Calculated properties

[MACE-MPA-0 (machine-learned potential)] WMoN2 (P-6m2): formation energy per atom = -0.34 eV/atom
[GLLB-SC] BeZnSeTe (P3m1), +3% (0001) biaxial strain: directionally averaged hole effective mass (harmonic mean) = 0.331 m_0
[PBE+D4] AuCuGa4 (Pmn21), constrained to the AuAgGa4 lattice (remark: doubtful: the average over energy may be far from the value at the Fermi level itself, and can even change the other way): density of states N(E) averaged over approximately EF ± 0.4 eV = 0.344 states/eV per atom
[LDA] PbCdTe2 (P3m1), 1.5 GPa: average volume per atom = 36.1 Å³/atom
[LDA] Al2PAs (R3m), +1.5% uniaxial strain along [0001]: CBM effective mass = 0.33 m_0
[PBEsol] KAg3Se2 (C2/m), +2.4% (010) biaxial strain (remark: doubtful): density of states N(E) averaged over approximately EF ± 0.4 eV = 0.061 states/eV per atom
[PBE] Hf3TiSSe7, sheet, +2% biaxial strain in its plane: conduction band minimum below the vacuum level = 5.44 eV
[PET-OMat-S+D3(BJ) (machine-learned potential)] ScInAl2N4 (P4/mmm): lowest zone-center optical phonon frequency (negative if imaginary) = -90.13 cm-1
[SevenNet-0 (machine-learned potential)] alpha-elemental tin: bulk modulus K = 37 GPa [lab value: bulk modulus 42.6 GPa (α (diamond cubic))]
[HSE03] mercury(II) sulfate (Pmn21): calculated lowest direct bandgap = 3.505 eV
[PBEsol] PbSi5C3Ge3 (Pm): average Pb-site bond length (first coordination sphere) = 2.494 Å
[PET-OMAD-S (machine-learned potential)] Ga5AlAs6 (P3m1), +1.2% biaxial strain in the (0001) plane: E_strain = 2.907 meV per atom, average in-plane stress (tensile positive) = 1.673 GPa
[PBEsol] Mo2SSe3, sheet, isotropic in-plane strain of +1.5% (remark: doubtful): directionally averaged hole effective mass (harmonic mean) = 0.605 m_0
[rev-vdW-DF2] Ga8N5P3 (P3m1): average volume per atom = 16.9 Å³/atom
[LDA] Sr3HfTiO7 (I4mm) (remark: doubtful: it includes the strain energy of another functional's geometry): formation energy per atom = -3.58 eV/atom
[r2SCAN] Si5C4Ge (Imm2): density of states N(E) averaged over approximately EF ± 0.2 eV = 0.074 states/eV per atom